DFT results

## tetragonal La$_6$ZnIn in I4/mmm, No. 139
DFT-r2SCAN results
normalized volume derivative of the magnetic moment, (V/M)(dM/dV): 1.40
incompressibility K: 32.8 GPa